Simulation summary

| crystal | space group | system | method | remark | result |
|---|---|---|---|---|---|
| Mo(CH3)I3* dissociation into MoI3* and CH3* on Mo(110) | - | - | r²SCAN+rVV10//rev-vdW-DF2 | this method puts whole depositions too far uphill; a bond is so stretched that an adsorbate may be little more than its pieces | ΔE_rxn (species adsorbed separately) -0.54 eV |
| gaseous SbMe2(SMe) | - | name: (methanethiolato)dimethylantimony | ωB97M-V without VV10//ωB97X-D3(BJ) | - | electric dipole moment 1.29 D |
| HfSiO4 | I41/amd | vacancy of O, charge -1, spin 1/2, about Cs symmetry, nucleus: O with 1 Si at 1.59 Å and 2 Hf at 2.02 to 2.76 Å, 2.76 Å from the atom with the most spin | DD-PBE0 on HSE06 geometries | this charge is never the stable one | isotropic part of the ¹⁷O hyperfine tensor -13.1 MHz; ¹⁷O anisotropic HFCC A_aniso (A∥ = A_iso + 2A_aniso) -1.72 MHz; nuclear quadrupole coupling constant of ¹⁷O -3.38 MHz; spin density integrated over the atom's Voronoi cell 0.017 electrons |
| reaction in which the OH⁻ anion, accompanied by the N(CH3)4⁺ cation, splits the Si–O bond of Si(CH3)(OH)2–OSiH3 (a cluster model of a low-permittivity organosilicate) in water | - | 3 further explicit waters, etchant at 1 mol/L, its parts already together, associative path | r²SCAN-D4/SMD//B3LYP-D4 | this method missed its lab check; the change with temperature is unreliable | lg(k/s⁻¹) per bond from Eyring theory at 80 °C and c(preassociated etchant) = 1 mol/L 3.3 |
| indium zinc oxide (amorphous, 1 In per 2 Zn) | - | H atom (neighbours Zn at 1.76 Å (which has 4 O), Zn at 1.77 Å (5 O); nearest O at 2.29 and 2.39 Å) with the most spin in its sphere at an O vacancy holding two H (charge +1; as two H on metals; the missing O was bonded to 2 In and 2 Zn; nearest metals Zn at 1.9 Å, In at 2.1 Å, In at 2.3 Å, Zn at 3.0 Å and Zn at 3.4 Å) | HSE06 on r²SCAN geometries | a learned potential made the glass; this form is never the stable one in HSE06 | ¹H isotropic hyperfine coupling constant 881 MHz; principal ¹H hyperfine coupling constant of least magnitude 878 MHz; principal ¹H hyperfine coupling constant of intermediate magnitude 881 MHz; strongest principal hyperfine coupling to the hydrogen-1 nucleus 883 MHz |
| B19′ CuZr | - | r2SCAN structure, axes a < b < c | LAK + Boltzmann transport with a constant mean free path | not checked against measurements; the lattice has imaginary phonons at 295 K in one or more functionals | transverse orbital magnetoresistance ratio averaged over three axes for field times mean free path of 100 T nm 1.2 %; transverse orbital magnetoresistance ratio averaged over three axes for field times mean free path of 1000 T nm 33 %; orbital LMR at B × MFP = 100 T nm (mean of three axes) 0.52 %; orbital LMR at B × MFP = 1000 T nm (mean of three axes) 11 % |
| cubic AsB | - | substitutional sulfur on the arsenic site (SAs), charge +1, no free-carrier scattering, 1e20 defects/cm³ | r²SCAN + T-matrix and Boltzmann transport | this method missed its lab check on dopants that give free carriers | reduction in lattice thermal conductivity at 300 K 82 %; additional thermal resistivity at 300 K 3.2 m K/kW |
| gaseous AlH2(NMe3) | - | name: dihydrido(trimethylamine)aluminium | ωB97M-V//ωB97X-D3(BJ) | not checked against measurements | IE_v 5.98 eV; adiabatic ionisation energy 5.07 eV; EA_ad 0.36 eV; vertical detachment energy of the anion 0.70 eV |
| GaN(10-10) with coadsorbed OH (one on each surface Ga) and H (one on each surface N) | - | etch step *Ga + *OH + HF(g) + HF(g) → *Ga-F + HF(g) + H2O(g) (HF turning OH into H2O, with a second HF as the proton's relay), 0.99 nm² cell | r²SCAN+rVV10 | - | post-reaction outward dipole of the simulation cell minus that of the pre-reaction surface (any gas-phase product excluded) -0.14 e Å |
| α-Al2O3 | R-3c | interstitial Fe, charge 0, spin 1, about S6 symmetry, nucleus: Al with 6 O at 1.85 to 1.98 Å, 2.79 Å from the atom with the most spin, mean of 6 alike | DD-PBE0 on HSE06 geometries | - | ²⁷Al CQ 1.86 MHz; spin density integrated over the atom's Voronoi cell -0.004 electrons |
| reaction of adsorbed RuH with adsorbed H to give adsorbed Ru and adsorbed H2 on the Al-terminated (100) surface of RuAl | - | - | r²SCAN+rVV10//rev-vdW-DF2 | the same calculation in rev-vdW-DF2 missed its lab check; the saddle is only one stage's, and another may be higher; DFT didn't follow the whole path; the top lies below the separated reactants or products | activation barrier with respect to the separately adsorbed reactants -0.03 eV |
| bare Pt(111) | - | reaction Ru(tmm)(CO)3 → Ru(tmm)(CO)2* + CO* (Ru(tmm)(CO)3 = tricarbonyl(trimethylenemethane)ruthenium) at a full inhibitor layer of aniline (bound by aniline → aniline*; 1.8 per nm²), 1.67 nm² cell | r²SCAN+rVV10 | the inhibitors move aside, over an unknown barrier | QTAIM charge of the reacting Pt atom at the transition state -0.01 e; QTAIM charge of the reacting Ru atom at the transition state 0.75 e; QTAIM charge of the reacting C atom at the transition state 0.77 e |